[DFT (r2SCAN)] orthorhombic NaNb₂O₄(PO₄) in P2₁2₁2₁: E_form = -2.73 eV per atom
[DFT (r2SCAN)] YMo2Ga2 in I4/mmm: E_form = -0.36 eV per atom
[r2SCAN+rVV10] Tl2(SH)Cl in P21/m: E_form = -0.65 eV per atom
[r2SCAN+rVV10] orthorhombic Ba₂AlZrS₅ (barium aluminum zirconium sulfide) in Cmc2₁: E_form = -1.98 eV per atom
[r2SCAN+rVV10] monoclinic SeS₂ in C2: E_form = 0.07 eV per atom
[DFT (r2SCAN)] orthorhombic TiV₂Se₄ (titanium vanadium selenide) in Fdd2: E_form = -1.15 eV per atom
[r2SCAN+U+rVV10] triclinic CoH₁₀As₄O₁₆ in P-1: E_form = -1.23 eV per atom
[DFT (r2SCAN)] orthorhombic LiTlPu₂S₄ (lithium thallium plutonium sulfide) in Cmcm: E_form = -1.72 eV per atom
[DFT (r2SCAN)] Y7SbS5 in Cmcm: E_form = -1.97 eV per atom
[DFT (r2SCAN)] tetragonal intermetallic Y₃Ir₂Zn in P4/mmm: E_form = -0.73 eV per atom
[DFT (r2SCAN)] tetragonal intermetallic Mg₅PdAu₂In₂ in P4/mbm: E_form = -0.41 eV per atom
[r2SCAN+rVV10] triclinic C₆H₃ONCl₄ in P-1: E_form = -0.20 eV per atom
[DFT (r2SCAN)] orthorhombic intermetallic Mg₂Al in Cmcm: E_form = 0.03 eV per atom
[r2SCAN+rVV10] triclinic C₆H₈Li₂O₁₀S₂ in P-1: E_form = -1.00 eV per atom
[DFT (r2SCAN)] orthorhombic NbGe (niobium germanide) in P2₁2₁2₁: E_form = -0.39 eV per atom
[DFT (r2SCAN)] rhombohedral Ti₃NbS₆ (titanium niobium sulfide) in R-3: E_form = -1.50 eV per atom
[DFT (r2SCAN)] Y4Sc3 in R-3: E_form = 0.11 eV per atom
[DFT (r2SCAN)] Fr2TaTe3O12 in R-3m: E_form = -1.69 eV per atom
[DFT (r2SCAN)] HfTi2Rh3 in P4/mmm: E_form = -0.82 eV per atom
[r2SCAN+rVV10] orthorhombic La₂USe₅ (lanthanum uranium selenide) in Pnma: E_form = -2.10 eV per atom
[DFT (r2SCAN)] tetragonal intermetallic Y₂Pt₃AuGa₄ in P-4m2: E_form = -0.94 eV per atom
[r2SCAN+U+rVV10] rhombohedral Tl₂MnGeBr₆ in R-3: E_form = -0.91 eV per atom
[DFT (r2SCAN)] orthorhombic intermetallic SrRu₂Ga₃ in Cmcm: E_form = -0.42 eV per atom
[r2SCAN+rVV10] VTe2 in C2/m: E_form = -0.46 eV per atom
[r2SCAN+rVV10] triclinic C₁₂H₁₂F₄I₂N₂ in P-1: E_form = -0.25 eV per atom
[DFT (r2SCAN)] tetragonal PaOS in P4/nmm: E_form = -2.96 eV per atom
[DFT (r2SCAN)] orthorhombic intermetallic AgZn₂Al in Pmmm: E_form = 0.00 eV per atom
[DFT (r2SCAN)] MgPd3Ga2 in P-3m1: E_form = -0.67 eV per atom
[r2SCAN+U+rVV10] monoclinic CsKMn₂Br₆ (cesium potassium manganese bromide) in C2/c: E_form = -1.52 eV per atom
[r2SCAN+rVV10] La4SbP2 in Cmcm: E_form = -1.50 eV per atom
[DFT (r2SCAN)] orthorhombic intermetallic ScNiRh in Imma: E_form = -0.64 eV per atom
[DFT (r2SCAN)] Ca2LaZn in P4mm: E_form = -0.14 eV per atom